Simulation summary

Sc2NF2Br in #187 / DFT-LDA / formation energy from the elements -2.8 eV atom⁻¹
TiMoS2Se2 in #156, uniaxially strained by +1.5% along [11-20], zero transverse strain / DFT-LDA (remark: doubtful: the average over energy may be far from the value at the Fermi level itself, and can even change the other way) / DOS within ~0.4 eV of E_F 0.296 states/eV per atom
SiO2 in #180 / DFT (PBE) (remark: doubtful) / hole conductivity effective mass (directional harmonic mean) 3.026 m₀
In2Ga5P7 in R3m / PET-OMAD-S+D3(BJ) (machine-learned potential) (remark: without LO-TO splitting) / highest-frequency Γ mode without LO–TO splitting 387 cm⁻¹
CrTi6C4Al in #187, ε_biax = -0.5% in the (0001) plane / r2SCAN meta-GGA / total magnetic moment per atom 0.2 μB/atom
B2S2Te in I41md / DFT (PBE) / G_VRH 60.13 GPa / Young's modulus (Voigt–Reuss–Hill average) 139.0 GPa / elastic stiffness coefficient c11 160.8 GPa / elastic stiffness coefficient c12 19.21 GPa / elastic stiffness coefficient c13 25.41 GPa
HT-clinoenstatite MgSiO3 / SevenNet-0 (machine-learned potential) / total energy with respect to the Pbcn structure 1.09 meV/atom
ferroelectric orthorhombic HfO2, uniaxially strained by +2.4% along [100], zero transverse strain / HSE06@PBE / calculated E_gap 6.3 eV; vs lab value: unstrained HfO2 (phase not stated): band gap = 5.5 eV (approximate)